Calculated properties

Task: estimate the MACE-MPA-0 (machine-learned potential) result for Ga-site Cd in Al3 Ga1 O6 in R3̄ (sublattice concentration 1/4).
Answer: energy of substitution 3.58 eV

Task: estimate the r2SCAN meta-GGA result for Ti3Co2Si3 in Cmcm.
Answer: DOS within ~0.4 eV of EF 0.730 states/eV per atom